Simulation summary

Q: What does DFT (PBEsol) give for a Sn_As center in Ba2ScAsO6 (Fm-3m, cubic) (1/4 substitution) (remark: doubtful)?
A: The net spin magnetisation per cell is 0.274 μ_B and the maximum local spin moment is 0.023 μ_B.

Q: What does DFT (PBEsol) give for a Pt_Ir center in Ba4IrO6 (R-3c, rhombohedral) (1/4 substitution)?
A: The net spin magnetisation per cell is 3 μ_B and the maximum local spin moment is 0.479 μ_B.

Task: estimate the DFT (r2SCAN) result for a neutral F_i center in Tl2CrFeF6 (I4/mmm, tetragonal) (30-site supercell).
Answer: net spin magnetisation per cell 23 μ_B and maximum local spin moment 3.718 μ_B

Q: What does DFT-LDA give for a neutral V_Cd center in Rb2Cd2SSe2 (C2/m, monoclinic) (28-site supercell) (remark: doubtful: the moment doesn't fit the electron count, so bands are partly filled on this k-mesh)?
A: The net spin magnetisation per cell is 0.974 μ_B and the maximum local spin moment is 0.178 μ_B.

Task: estimate the DFT (PBEsol) result for an Ir_Si center (site 1 of 2) in SiO2 (Ibam, orthorhombic) (Ir doping level: 8.33%).
Answer: net spin magnetisation per cell 1 μ_B and maximum local spin moment 0.445 μ_B

Q: What does DFT (PBEsol) give for a Pt_Hg center in metacinnabar (HgS) (1/16 substitution) (remark: doubtful: the moment doesn't fit the electron count, so bands are partly filled on this k-mesh)?
A: The net spin magnetisation per cell is 0.511 μ_B and the maximum local spin moment is 0.165 μ_B.

Q: What does DFT (r2SCAN) give for a Co_Ni center in BaNiO3 (P6_3mc, hexagonal) (1/6 substitution) (remark: doubtful)?
A: The net spin magnetisation per cell is 1 μ_B and the maximum local spin moment is 0.902 μ_B.

Q: What does vdW-DF-cx give for a neutral v_V center in SrV2O5 (P2_1/m, monoclinic) (32-site supercell) (remark: doubtful: the moment doesn't fit the electron count, so bands are partly filled on this k-mesh)?
A: The net spin magnetisation per cell is 1.902 μ_B and the maximum local spin moment is 0.828 μ_B.

Task: estimate the DFT (PBEsol) result for a Br_Te center (next to 3 Bi) in a sheet of BiSbSeTe2 (Br doping level: 7.14%) (remark: doubtful).
Answer: net spin magnetisation per cell 0.258 μ_B and maximum local spin moment 0.011 μ_B

Task: estimate the BLYP result for a neutral Si_i center in Co3Al3Si (R-3m, rhombohedral) (28-site supercell) (remark: doubtful).
Answer: net spin magnetisation per cell 0.012 μ_B

Task: estimate the BLYP result for a S_Br center in K2PtBr4 (P4/mmm, tetragonal) (1/16 substitution).
Answer: net spin magnetisation per cell 1 μ_B and maximum local spin moment 0.549 μ_B

Q: What does vdW-DF give for a neutral Cu vacancy in MgPdCuO4 (Imma) (28-atom cell) (remark: doubtful: the moment doesn't fit the electron count, so bands are partly filled on this k-mesh)?
A: The net spin magnetisation per cell is 1.424 μ_B and the maximum local spin moment is 0.576 μ_B.

Task: estimate the DFT (r2SCAN) result for a neutral As vacancy (site 2 of 6) in Ga4PAs3 (P3m1) (48-atom cell) (remark: doubtful).
Answer: net spin magnetisation per cell 0.996 μ_B and maximum local spin moment 0.110 μ_B

Q: What does DFT (PBEsol) give for Li substituting for Hg in HgZn2SSe2 (P3m1) (1 in 4) (remark: doubtful: the moment doesn't fit the electron count, so bands are partly filled on this k-mesh)?
A: The net spin magnetisation per cell is 0.555 μ_B and the maximum local spin moment is 0.113 μ_B.

Task: estimate the r2SCAN+rVV10 result for Nb substituting for Fe in FeGa3 (P42/mnm) (1 in 8) (remark: doubtful).
Answer: net spin magnetisation per cell 1 μ_B and maximum local spin moment 1.342 μ_B

Task: estimate the DFT (r2SCAN) result for Hg substituting for Bi (site 2 of 2) in CaBi2HfO6 (R3) (1 in 6).
Answer: net spin magnetisation per cell 1 μ_B and maximum local spin moment 0.184 μ_B